First-principles data

| Compound | Space group | Method | Remark | Enthalpy of mixing ΔH_mix with respect to pure Fm3̄m ruthenium and Fm3̄m iron [meV/atom] |
|---|---|---|---|---|
| FeRu3 | Pm-3m | r2SCAN | doubtful: it includes the strain energy of another functional's geometry | -161.6 |